Relaxed structures from a DFT study of a C vacancy near the interface of Al2O3 on 4H-SiC(0001)

They can include metastable forms and reference structures, such as a clean host or a free molecule. Learned potentials proposed many of the starting structures, and made any amorphous part.

A periodic cell (Al50C74H4O81Si75, charge -3, net moment 1 μB), relaxed in r2SCAN:
284
Lattice="11.0974 0 0 -0.4268 11.0892 0 0.2194 0.2714 24.2736" pbc="T T T"
C 8.2 0.752 0.143
C 10.352 3.066 0.201
C 7.33 3.705 0.24
C 4.299 4.413 0.165
C 6.506 6.631 0.2
C 0.479 8.187 0.168
C 5.624 9.579 0.245
C 0.053 0.086 0.303
C 5.199 1.469 0.302
C 2.241 2.289 0.345
C 3.495 7.497 0.276
C 8.71 8.875 0.299
C 2.661 10.323 0.255
C 1.322 5.219 0.384
C 9.483 5.955 0.436
Si 6.511 0.223 0.809
Si 8.634 2.48 0.786
Si 5.614 3.223 0.834
Si 4.766 6.163 0.763
Si 1.755 6.999 0.84
Si 6.924 8.366 0.823
Si 0.943 9.891 0.835
Si 3.495 0.94 0.875
Si 0.479 1.821 0.871
Si 7.75 5.421 0.895
Si 9.025 10.65 0.899
Si 2.658 4.01 0.987
Si 10.73 4.713 1.048
Si 9.968 7.666 1.006
Si 3.945 9.183 0.968
C 6.484 0.267 2.742
C 8.615 2.483 2.727
C 5.613 3.24 2.75
C 4.756 6.195 2.717
C 1.794 6.954 2.737
C 3.485 1.023 2.779
C 0.505 1.771 2.776
C 2.628 3.998 2.837
C 7.75 5.446 2.791
C 6.942 8.39 2.754
C 3.932 9.164 2.834
C 0.915 9.901 2.76
C 9.029 10.626 2.792
C 10.729 4.682 2.863
C 9.942 7.659 2.881
Si 1.775 0.529 3.396
Si 9.883 1.27 3.398
Si 6.903 1.997 3.363
Si 3.915 2.752 3.409
Si 0.92 3.472 3.45
Si 9.007 4.197 3.418
Si 6.03 4.972 3.387
Si 3.047 5.744 3.413
Si 8.222 7.168 3.438
Si 5.215 7.913 3.387
Si 2.203 8.677 3.406
Si 10.326 9.409 3.439
Si 7.328 10.128 3.397
Si 4.351 10.889 3.413
Si 0.139 6.386 3.518
C 1.77 0.564 5.304
C 9.869 1.29 5.307
C 6.88 2.013 5.283
C 3.897 2.784 5.311
C 0.905 3.486 5.328
C 8.975 4.208 5.308
C 6.005 5.002 5.296
C 2.936 5.778 5.312
C 8.29 7.182 5.335
C 5.215 7.927 5.3
C 2.205 8.72 5.299
C 10.316 9.467 5.324
C 7.318 10.142 5.304
C 4.333 10.906 5.311
Si 6.461 0.29 5.918
Si 3.474 1.052 5.92
Si 0.479 1.778 5.932
Si 8.577 2.506 5.926
Si 5.61 3.267 5.912
Si 2.594 4.029 5.923
Si 10.697 4.765 5.875
Si 7.745 5.482 5.927
Si 4.696 6.233 5.928
Si 1.488 7.08 5.919
Si 6.944 8.41 5.937
Si 3.911 9.168 5.918
Si 0.925 9.935 5.929
Si 9.02 10.653 5.929
Si 10.11 7.711 6.025
C 6.448 0.295 7.813
C 3.466 1.05 7.814
C 0.479 1.777 7.827
C 8.569 2.518 7.826
C 5.609 3.272 7.812
C 2.608 4.009 7.824
C 10.711 4.742 7.823
C 7.737 5.487 7.822
C 4.738 6.224 7.825
C 1.737 6.958 7.847
C 6.88 8.433 7.831
C 3.891 9.174 7.826
C 0.912 9.911 7.832
C 9.008 10.66 7.826
C 9.861 7.727 7.891
Si 8.143 0.79 8.448
Si 5.177 1.543 8.426
Si 2.189 2.283 8.443
Si 10.284 3.013 8.431
Si 4.318 4.498 8.44
Si 3.446 7.447 8.447
Si 10.725 11.136 8.448
Si 7.311 3.78 8.462
Si 1.317 5.236 8.453
Si 9.443 5.994 8.46
Si 6.456 6.707 8.463
Si 0.475 8.185 8.491
Si 8.576 8.937 8.473
Si 5.597 9.66 8.464
Si 2.612 10.416 8.454
C 8.116 0.787 10.349
C 5.172 1.557 10.303
C 10.265 2.991 10.327
C 4.32 4.492 10.345
C 9.45 6.006 10.343
C 10.723 11.123 10.343
C 2.193 2.286 10.362
C 7.314 3.8 10.391
C 1.319 5.211 10.376
C 6.46 6.708 10.361
C 3.45 7.45 10.364
C 0.48 8.178 10.393
C 8.562 8.949 10.358
C 5.583 9.662 10.382
C 2.608 10.429 10.366
Si 0.469 1.771 10.912
Si 8.551 2.506 10.909
Si 5.61 3.271 10.938
Si 8.991 10.663 10.937
Si 6.402 0.306 10.987
Si 3.483 1.069 10.958
Si 2.615 4.01 10.952
Si 10.682 4.73 10.958
Si 4.753 6.224 10.953
Si 1.747 6.926 10.981
Si 9.85 7.731 10.994
Si 6.865 8.428 11.023
Si 3.874 9.172 10.968
Si 0.908 9.895 10.98
Si 7.78 5.546 11.055
H 0.501 1.735 12.39
H 4.715 6.189 12.447
O 10.565 4.663 12.545
O 6.185 0.386 12.624
O 3.619 1.154 12.635
O 8.426 2.434 12.574
O 5.583 3.189 12.614
O 2.761 4.022 12.637
O 1.83 6.874 12.649
O 6.891 8.288 12.625
O 3.763 9.27 12.622
O 0.902 9.717 12.63
O 9.06 10.745 12.575
O 7.991 5.71 12.693
O 9.729 7.907 12.655
Al 4.256 10.846 13.503
Al 3.971 2.889 13.577
Al 8.086 7.441 13.607
Al 6.883 2.337 13.748
Al 9.325 4.133 13.679
Al 2.014 8.505 13.692
Al 10.14 9.435 13.744
Al 9.551 1.063 13.777
Al 2.553 5.447 13.933
O 10.303 2.643 14.164
O 10.476 11.136 14.434
O 7.945 1.03 14.627
O 5.081 1.911 14.644
O 7.704 3.771 14.58
O 2.72 10.166 14.601
O 3.909 4.387 14.744
O 2.9 7.111 14.725
O 8.671 8.905 14.669
O 2.028 1.725 14.842
O 0.464 8.746 14.785
O 1.243 4.598 14.942
Al 1.108 11.085 14.856
Al 0.698 2.849 15.061
O 9.723 5.259 15.063
O 5.184 10.425 15.116
O 7.557 6.832 15.274
Al 7.843 5.136 15.74
Al 6.672 11.184 15.818
Al 0.113 5.548 15.956
Al 3.859 9.627 16.077
Al 4.692 1.415 16.287
Al 8.092 8.396 16.3
Al 4.413 4.411 16.438
Al 2.894 7.207 16.488
O 1.017 6.901 16.63
Al 0.397 8.633 16.626
O 0.62 10.683 16.595
O 11.008 2.45 16.651
O 6.201 4.361 16.715
O 4.563 8.05 16.813
O 2.333 8.906 16.848
O 6.349 1.379 16.884
O 7.384 10.05 16.944
O 3.473 11.123 17.011
O 4.021 2.802 17.185
O 3.252 5.574 17.244
O 9.71 8.465 17.15
O 8.763 5.08 17.313
Al 0.267 0.959 17.506
O 0.257 4.777 17.598
Al 6.841 2.927 17.659
Al 9.947 3.622 17.708
O 7.205 7.521 17.817
O 8.512 2.564 17.918
Al 1.947 10.472 17.871
O 1.859 1.119 18.338
Al 1.81 5.283 18.343
Al 8.503 6.448 18.408
Al 5.412 7.824 18.402
O 10.117 0.262 18.487
O 0.618 9.011 18.593
Al 3.225 2.179 18.655
Al 7.178 10.326 18.75
Al 9.966 8.923 18.977
O 5.587 9.593 18.989
O 2.279 3.666 19.114
O 10.421 2.877 19.287
O 6.198 3.381 19.327
Al 9.179 1.496 19.401
O 9.776 7.162 19.4
O 2.622 10.054 19.421
O 4.555 1.16 19.544
O 5.488 6.258 19.493
O 7.392 0.854 19.554
O 1.643 6.487 19.64
O 3.772 7.929 19.612
Al 1.99 8.356 19.728
O 8.359 9.4 19.669
O 8.174 5.387 19.794
Al 4.243 10.411 19.834
Al 0.83 3.175 20.046
Al 6.527 4.978 20.008
Al 5.966 1.991 20.44
Al 4.422 6.893 20.845
O 1.295 1.798 20.942
Al 9.394 6.224 20.94
O 9.664 1.012 21.134
O 10.463 9.615 21.101
O 0.616 4.466 21.15
Al 0.333 0.3 21.536
O 4.379 2.675 21.507
Al 1.473 6.084 21.457
Al 8.596 9.198 21.481
O 3.405 5.606 21.591
O 1.763 8.37 21.558
O 4.361 10.27 21.61
O 8.239 7.387 21.658
O 5.691 7.807 21.736
O 7.233 2.274 21.807
O 6.471 5.058 21.822
O 10.878 6.821 21.784
Al 2.829 1.601 21.856
O 7.224 10.274 21.999
O 1.814 11.026 21.956
O 9.228 4.657 22.06
Al 8.358 0.848 22.38
Al 6.851 6.752 22.523
Al 0.054 8.465 22.464
Al 7.674 3.883 22.564
Al 3.916 4.141 22.582
Al 5.644 9.466 22.561
Al 2.81 9.702 22.597
Al 10.869 4.281 22.732
O 2.611 2.825 23.145
O 11.05 0.504 23.195
O 1.265 5.317 23.222
O 3.753 8.24 23.159
O 9.374 9.063 23.163
H 5.412 1.732 23.479
H 9.745 6.306 23.625

A periodic cell (Al50C74H4O81Si75, charge -3, net moment 1 μB), relaxed in r2SCAN:
284
Lattice="11.0974 0 0 -0.4268 11.0892 0 0.2194 0.2714 24.2736" pbc="T T T"
C 8.223 0.781 0.152
C 7.351 3.723 0.249
C 4.322 4.425 0.162
C 6.54 6.649 0.189
C 3.541 7.523 0.229
C 0.501 8.212 0.155
C 5.65 9.602 0.241
C 2.68 10.341 0.243
C 0.071 0.119 0.305
C 5.218 1.486 0.302
C 2.258 2.306 0.346
C 10.377 3.112 0.258
C 8.734 8.9 0.304
C 1.352 5.245 0.382
C 9.514 5.978 0.457
Si 4.8 6.178 0.742
Si 6.533 0.244 0.811
Si 8.658 2.509 0.812
Si 5.635 3.237 0.837
Si 1.807 7.029 0.782
Si 6.947 8.388 0.816
Si 0.959 9.916 0.823
Si 3.512 0.957 0.871
Si 0.499 1.848 0.896
Si 7.778 5.438 0.899
Si 9.044 10.675 0.904
Si 2.68 4.024 0.985
Si 9.994 7.692 1.01
Si 3.97 9.205 0.954
Si 10.77 4.763 1.102
C 1.89 6.994 2.644
C 6.504 0.288 2.744
C 4.799 6.203 2.692
C 6.963 8.407 2.745
C 0.925 9.923 2.748
C 3.496 1.032 2.775
C 0.521 1.804 2.798
C 8.645 2.522 2.753
C 5.631 3.248 2.751
C 2.649 4.004 2.832
C 7.778 5.46 2.798
C 3.961 9.185 2.818
C 9.043 10.65 2.799
C 9.974 7.684 2.89
C 10.788 4.778 2.951
Si 1.784 0.542 3.401
Si 9.898 1.29 3.413
Si 6.925 2.016 3.373
Si 3.931 2.754 3.408
Si 6.057 4.975 3.384
Si 3.1 5.746 3.372
Si 8.233 7.181 3.43
Si 5.23 7.921 3.373
Si 2.232 8.7 3.373
Si 10.335 9.429 3.442
Si 7.339 10.142 3.397
Si 4.367 10.903 3.408
Si 0.943 3.506 3.488
Si 9.052 4.244 3.458
Si 0.294 6.532 3.502
C 1.757 0.532 5.307
C 9.867 1.282 5.32
C 6.885 2.009 5.291
C 3.899 2.751 5.309
C 9.008 4.233 5.347
C 6.013 4.978 5.292
C 3.004 5.721 5.268
C 8.184 7.181 5.327
C 5.182 7.916 5.285
C 2.154 8.653 5.265
C 10.289 9.424 5.331
C 7.303 10.137 5.303
C 4.318 10.882 5.304
C 0.906 3.482 5.362
Si 1.456 6.868 5.692
Si 6.447 0.279 5.918
Si 3.462 1.025 5.919
Si 0.476 1.763 5.946
Si 8.584 2.508 5.943
Si 5.606 3.249 5.914
Si 2.61 4.001 5.921
Si 7.725 5.467 5.937
Si 4.707 6.207 5.91
Si 6.885 8.411 5.931
Si 3.864 9.134 5.896
Si 0.905 9.884 5.919
Si 9.006 10.637 5.934
Si 10.72 4.768 6.028
Si 9.909 7.657 6.013
C 1.659 6.906 7.745
C 6.422 0.271 7.812
C 3.445 1.024 7.812
C 0.461 1.749 7.84
C 8.55 2.494 7.842
C 5.591 3.25 7.814
C 2.593 3.984 7.824
C 7.709 5.468 7.83
C 4.712 6.2 7.809
C 6.846 8.415 7.826
C 3.853 9.146 7.803
C 0.886 9.878 7.82
C 8.983 10.638 7.829
C 10.675 4.684 7.91
C 9.814 7.699 7.887
Si 5.154 1.52 8.427
Si 2.171 2.257 8.447
Si 4.298 4.474 8.437
Si 3.385 7.413 8.386
Si 2.583 10.388 8.442
Si 10.704 11.105 8.446
Si 8.116 0.765 8.452
Si 10.258 2.965 8.473
Si 7.289 3.757 8.471
Si 1.292 5.206 8.454
Si 9.41 5.965 8.485
Si 6.423 6.69 8.462
Si 0.442 8.145 8.451
Si 8.541 8.918 8.475
Si 5.559 9.633 8.454
C 5.149 1.533 10.304
C 4.299 4.466 10.342
C 3.404 7.419 10.317
C 10.699 11.091 10.339
C 8.088 0.76 10.354
C 2.172 2.259 10.366
C 10.241 2.95 10.363
C 7.293 3.777 10.399
C 1.298 5.183 10.378
C 9.419 5.982 10.359
C 6.428 6.686 10.361
C 0.452 8.142 10.364
C 8.531 8.925 10.359
C 5.548 9.632 10.371
C 2.58 10.404 10.354
Si 0.453 1.733 10.926
Si 8.523 2.477 10.925
Si 5.588 3.246 10.94
Si 4.714 6.205 10.931
Si 3.837 9.138 10.944
Si 8.966 10.639 10.938
Si 6.372 0.273 10.982
Si 3.462 1.042 10.959
Si 2.595 3.984 10.953
Si 10.659 4.703 10.966
Si 1.717 6.897 10.969
Si 9.823 7.708 10.99
Si 6.834 8.406 11.022
Si 0.881 9.86 10.962
Si 7.749 5.526 11.066
H 0.505 1.679 12.402
H 4.657 6.195 12.426
O 6.154 0.328 12.616
O 3.604 1.122 12.637
O 8.396 2.412 12.586
O 5.564 3.166 12.616
O 2.744 3.998 12.638
O 10.55 4.656 12.554
O 1.814 6.855 12.637
O 9.712 7.892 12.65
O 6.867 8.273 12.625
O 3.722 9.221 12.604
O 0.875 9.679 12.611
O 9.045 10.729 12.576
O 7.962 5.697 12.702
Al 4.236 10.797 13.487
Al 3.95 2.864 13.584
Al 8.069 7.434 13.607
Al 9.315 4.125 13.691
Al 2.004 8.485 13.674
Al 10.138 9.421 13.735
Al 9.535 1.049 13.776
Al 6.867 2.342 13.769
Al 2.544 5.433 13.925
O 10.291 2.63 14.164
O 10.476 11.126 14.423
O 7.929 1.021 14.629
O 7.697 3.768 14.591
O 2.711 10.153 14.588
O 5.083 1.918 14.654
O 3.898 4.377 14.74
O 2.889 7.097 14.715
O 8.666 8.897 14.665
O 2.028 1.726 14.833
O 0.458 8.729 14.779
O 1.233 4.591 14.939
Al 1.107 11.083 14.851
Al 0.69 2.843 15.055
O 9.716 5.25 15.074
O 5.173 10.409 15.108
O 7.55 6.828 15.279
Al 7.833 5.134 15.75
Al 6.659 11.171 15.816
Al 0.11 5.543 15.956
Al 3.852 9.619 16.073
Al 4.686 1.412 16.29
Al 8.093 8.393 16.3
Al 4.407 4.404 16.433
Al 2.893 7.199 16.479
O 1.017 6.893 16.635
Al 0.399 8.627 16.618
O 0.621 10.68 16.589
O 11.009 2.447 16.651
O 6.194 4.353 16.715
O 4.561 8.042 16.805
O 2.33 8.898 16.839
O 6.342 1.368 16.889
O 7.385 10.046 16.941
O 3.467 11.116 17.002
O 9.714 8.467 17.148
O 4.012 2.799 17.184
O 3.249 5.569 17.239
O 8.752 5.077 17.324
Al 0.268 0.955 17.503
O 0.249 4.776 17.6
Al 6.839 2.919 17.659
Al 9.942 3.62 17.707
O 7.211 7.523 17.82
O 8.512 2.554 17.91
Al 1.944 10.464 17.871
O 1.858 1.112 18.337
Al 1.804 5.289 18.338
Al 8.51 6.451 18.415
Al 5.411 7.82 18.397
O 10.12 0.261 18.488
O 0.628 9.017 18.593
Al 3.214 2.184 18.655
Al 7.183 10.323 18.749
Al 9.973 8.929 18.971
O 5.589 9.594 18.979
O 2.269 3.671 19.112
O 10.412 2.884 19.292
O 6.213 3.381 19.329
Al 9.179 1.494 19.402
O 9.79 7.168 19.399
O 2.641 10.048 19.413
O 4.555 1.176 19.536
O 5.501 6.247 19.485
O 7.393 0.852 19.557
O 1.644 6.487 19.644
O 3.781 7.911 19.598
Al 2.005 8.355 19.728
O 8.37 9.404 19.672
O 8.193 5.394 19.808
Al 4.257 10.434 19.82
Al 6.546 4.977 20.01
Al 0.821 3.187 20.05
Al 5.969 1.997 20.445
Al 4.444 6.891 20.837
O 1.303 1.808 20.934
Al 9.418 6.232 20.945
O 9.668 1.015 21.136
O 10.48 9.632 21.107
O 0.616 4.468 21.167
Al 0.339 0.317 21.54
O 4.389 2.682 21.508
Al 1.485 6.08 21.458
Al 8.611 9.215 21.486
O 3.418 5.616 21.596
O 1.789 8.384 21.562
O 4.382 10.296 21.593
O 8.276 7.401 21.668
O 5.729 7.807 21.703
O 7.241 2.283 21.811
O 6.489 5.064 21.824
O 10.902 6.834 21.786
Al 2.833 1.617 21.854
O 1.823 11.041 21.947
O 7.233 10.281 22.004
O 9.244 4.668 22.08
Al 8.362 0.856 22.385
Al 6.881 6.762 22.513
Al 0.075 8.482 22.459
Al 7.689 3.89 22.572
Al 3.932 4.147 22.583
Al 5.641 9.458 22.559
Al 2.833 9.728 22.576
Al 10.882 4.299 22.765
O 2.618 2.839 23.143
O 3.842 8.297 23.121
O 11.079 0.577 23.198
O 1.279 5.322 23.228
O 9.398 9.099 23.167
H 5.43 1.746 23.479
H 9.794 6.312 23.644

A periodic cell (Al50C74H4O81Si75, charge -2), relaxed in r2SCAN:
284
Lattice="11.0974 0 0 -0.4268 11.0892 0 0.2194 0.2714 24.2736" pbc="T T T"
C 8.161 0.748 0.124
C 10.31 3.011 0.158
C 7.302 3.709 0.203
C 4.272 4.404 0.165
C 6.469 6.624 0.215
C 0.426 8.158 0.221
C 5.566 9.591 0.182
C 0.046 0.038 0.292
C 5.16 1.479 0.313
C 3.412 7.469 0.272
C 8.67 8.866 0.26
C 2.571 10.434 0.296
C 2.2 2.296 0.372
C 1.279 5.187 0.35
C 9.442 5.937 0.393
Si 6.467 0.227 0.815
Si 8.595 2.477 0.785
Si 5.596 3.236 0.844
Si 4.728 6.154 0.772
Si 6.878 8.363 0.798
Si 0.444 1.794 0.873
Si 7.719 5.416 0.9
Si 1.688 6.96 0.884
Si 3.903 9.161 0.913
Si 0.857 9.848 0.906
Si 8.99 10.634 0.868
Si 3.477 1.034 0.989
Si 2.625 4.019 0.998
Si 10.685 4.68 0.998
Si 9.902 7.64 1.011
C 6.45 0.263 2.728
C 8.587 2.479 2.708
C 5.592 3.239 2.744
C 4.729 6.195 2.703
C 6.889 8.41 2.712
C 3.458 1.024 2.826
C 0.484 1.758 2.76
C 2.614 3.995 2.83
C 10.688 4.632 2.78
C 7.72 5.444 2.77
C 1.731 6.905 2.777
C 3.862 9.162 2.783
C 0.898 9.874 2.789
C 9.015 10.62 2.762
C 9.868 7.64 2.856
Si 1.738 0.518 3.425
Si 9.864 1.271 3.392
Si 6.886 2.002 3.366
Si 3.9 2.762 3.438
Si 8.991 4.205 3.428
Si 6.016 4.97 3.392
Si 3.041 5.725 3.431
Si 8.142 7.173 3.425
Si 5.169 7.918 3.368
Si 2.151 8.621 3.434
Si 10.286 9.367 3.442
Si 7.304 10.132 3.384
Si 4.323 10.872 3.421
Si 0.898 3.481 3.458
Si 0.024 6.316 3.492
C 1.74 0.536 5.311
C 9.876 1.291 5.287
C 6.896 2.029 5.272
C 3.91 2.753 5.318
C 0.926 3.565 5.299
C 9.033 4.3 5.279
C 6.027 4.983 5.291
C 3.11 5.713 5.312
C 8.073 7.219 5.303
C 5.153 7.945 5.279
C 2.135 8.609 5.325
C 10.285 9.353 5.326
C 7.301 10.159 5.283
C 4.311 10.878 5.307
Si 10.875 5.37 5.775
Si 6.457 0.307 5.909
Si 3.456 1.033 5.921
Si 0.478 1.85 5.912
Si 8.623 2.583 5.897
Si 5.618 3.263 5.911
Si 2.612 4.006 5.917
Si 7.746 5.474 5.906
Si 4.769 6.219 5.928
Si 6.851 8.447 5.925
Si 3.858 9.14 5.93
Si 0.885 9.876 5.936
Si 9.017 10.639 5.918
Si 1.738 6.816 6.021
Si 9.807 7.566 6.004
C 6.454 0.321 7.802
C 3.467 1.059 7.812
C 0.486 1.815 7.807
C 8.591 2.56 7.797
C 5.62 3.287 7.808
C 2.624 4.027 7.822
C 10.747 4.837 7.802
C 7.75 5.513 7.809
C 4.766 6.244 7.83
C 6.869 8.462 7.825
C 3.895 9.194 7.834
C 0.908 9.922 7.827
C 9.009 10.687 7.808
C 1.807 6.985 7.914
C 9.841 7.758 7.887
Si 8.157 0.833 8.419
Si 5.181 1.562 8.418
Si 2.195 2.307 8.432
Si 10.31 3.097 8.371
Si 7.329 3.808 8.439
Si 4.333 4.517 8.435
Si 10.727 11.169 8.422
Si 1.332 5.259 8.466
Si 9.462 6.016 8.456
Si 6.475 6.727 8.461
Si 3.488 7.474 8.488
Si 0.477 8.195 8.471
Si 8.574 8.969 8.465
Si 5.601 9.69 8.464
Si 2.61 10.429 8.453
C 8.128 0.819 10.33
C 5.181 1.578 10.299
C 10.282 3.033 10.29
C 4.337 4.514 10.343
C 9.461 6.03 10.345
C 10.73 11.15 10.319
C 2.204 2.307 10.357
C 7.33 3.824 10.371
C 1.345 5.232 10.39
C 6.479 6.729 10.363
C 3.483 7.473 10.398
C 0.489 8.194 10.378
C 8.566 8.977 10.351
C 5.593 9.691 10.386
C 2.614 10.447 10.37
Si 0.472 1.803 10.883
Si 8.574 2.54 10.877
Si 5.631 3.295 10.913
Si 2.632 4.03 10.947
Si 10.704 4.757 10.944
Si 9 10.691 10.908
Si 6.417 0.334 10.977
Si 3.49 1.093 10.952
Si 7.799 5.563 11.043
Si 4.78 6.24 10.968
Si 1.765 6.946 10.977
Si 9.858 7.751 10.971
Si 6.876 8.451 11.018
Si 3.888 9.197 10.976
Si 0.908 9.917 10.961
H 0.486 1.76 12.363
O 10.6 4.679 12.535
H 4.752 6.182 12.463
O 6.202 0.413 12.625
O 3.637 1.189 12.64
O 8.452 2.471 12.555
O 5.623 3.221 12.596
O 2.788 4.039 12.64
O 9.745 7.925 12.638
O 6.902 8.3 12.623
O 3.765 9.305 12.635
O 0.89 9.734 12.62
O 9.079 10.768 12.55
O 8.017 5.705 12.691
O 1.838 6.901 12.654
Al 4.035 2.941 13.545
Al 4.255 10.885 13.479
Al 9.345 4.139 13.637
Al 8.118 7.443 13.562
Al 9.569 1.085 13.742
Al 6.911 2.36 13.722
Al 2.015 8.522 13.677
Al 10.15 9.47 13.691
Al 2.555 5.455 13.92
O 10.319 2.656 14.145
O 10.462 11.15 14.435
O 7.969 1.047 14.609
O 5.129 1.96 14.631
O 7.731 3.776 14.594
O 8.688 8.936 14.631
O 2.715 10.167 14.62
O 3.943 4.423 14.734
O 2.883 7.114 14.741
O 0.47 8.803 14.786
O 2.018 1.686 14.9
Al 1.08 11.06 14.871
O 1.273 4.573 14.966
O 9.761 5.254 15.044
Al 0.704 2.823 15.051
O 5.151 10.495 15.149
O 7.622 6.836 15.246
Al 7.948 5.147 15.716
Al 6.695 11.2 15.782
Al 0.134 5.508 15.974
Al 3.819 9.633 16.068
Al 4.74 1.386 16.239
Al 8.138 8.397 16.226
Al 4.439 4.412 16.419
Al 2.834 7.18 16.494
O 10.95 2.408 16.633
O 0.965 6.91 16.624
Al 0.362 8.637 16.61
O 0.578 10.689 16.63
O 6.226 4.401 16.769
O 4.529 8.017 16.829
O 6.399 1.4 16.893
O 2.311 8.899 16.865
O 7.356 10.024 16.905
O 3.467 11.138 17.038
O 4.052 2.787 17.13
O 9.693 8.468 17.158
O 8.886 5.072 17.31
O 3.248 5.548 17.271
Al 0.222 0.961 17.564
O 0.342 4.717 17.637
Al 6.843 2.963 17.696
O 7.278 7.451 17.717
Al 10.033 3.58 17.75
Al 1.913 10.457 17.863
O 8.522 2.641 18.1
Al 5.617 7.779 18.216
O 1.837 1.119 18.381
Al 1.877 5.172 18.418
Al 8.631 6.48 18.356
O 9.64 11.228 18.531
Al 3.288 2.116 18.572
O 0.573 9.066 18.62
Al 7.113 10.31 18.69
O 5.53 9.484 18.892
Al 9.892 9.076 18.994
O 10.637 2.603 19.218
O 2.386 3.558 19.195
Al 9.141 1.461 19.403
O 6.146 3.457 19.36
O 9.817 7.23 19.416
O 2.672 10.021 19.369
O 7.365 0.81 19.547
O 4.603 1.182 19.471
O 5.345 6.46 19.521
O 8.169 9.284 19.609
O 8.119 5.503 19.75
O 1.689 6.44 19.679
Al 4.295 10.463 19.686
Al 1.77 8.42 19.84
Al 6.46 5.115 19.948
Al 1.021 2.817 20.097
Al 5.913 2.043 20.46
O 3.382 8.138 20.589
Al 9.427 6.272 20.919
O 10.191 9.706 20.91
O 1.513 1.352 21.042
O 0.67 4.172 21.148
Al 4.411 6.896 21.082
O 9.613 1.159 21.199
Al 1.498 5.799 21.424
Al 8.517 9.17 21.412
O 4.51 10.323 21.445
Al 11.147 0.248 21.489
O 1.353 9.064 21.527
O 4.418 2.541 21.597
O 3.419 5.455 21.586
O 11.017 6.832 21.725
O 8.27 7.379 21.695
O 7.204 2.325 21.785
O 6.445 5.136 21.777
O 5.731 7.876 21.847
O 9.245 4.672 21.985
O 7.269 10.348 21.962
Al 2.982 1.421 22.133
Al 3.014 9.321 22.054
Al 8.261 0.929 22.395
Al 7.657 3.943 22.522
Al 5.754 9.59 22.498
Al 3.929 4.051 22.621
Al 6.879 6.775 22.573
Al 0.001 8.487 22.57
Al 10.839 4.162 22.704
O 2.74 10.938 23.034
O 0.376 0.271 23.137
O 3.512 8.003 23.106
O 9.368 9.109 23.107
O 2.597 2.8 23.165
O 1.231 5.224 23.185
H 5.357 1.74 23.493
H 9.695 6.289 23.582
